First-principles data

* orthorhombic strontium hydride, (001) surface, film thickness 14.4 Å: RPBE valence band maximum below the vacuum level 4.29 eV
* arsenic telluride (As2Te3), sulfur incorporated on the arsenic sublattice (SAs) (6-fold site) in a sheet, site fraction 1/12: PBE+rVV10L work function 4.15 eV
* WTi3O8 in C222: revPBE maximum local spin moment 0.244 μ_B
* LiBGeO4 in I-4, (100) surface, film thickness 4.6 Å: HSE06@PBE theoretical direct band gap 5.610 eV
* Cu6As2P3Br3 in R3, neutral arsenic monovacancy (VAs) (site 1 of 2), pure-element reservoirs, 28-atom supercell: GGA-PBEsol (remark: doubtful: it includes the strain energy of another functional's geometry) ΔE_f 0.37 eV
* SnGeO4 in I-4m2, (100) surface, 7.8 Å film: GGA-PBEsol valence band maximum below the vacuum level 6.58 eV
* K4NaCl5 in R-3m, (11-20) surface, film thickness 8.8 Å: WC surface energy γ 0.31 J/m^2
* AuCd-type MoPt, (001) surface, film thickness 9.8 Å: GGA-PBE theoretical E_g 0.00 eV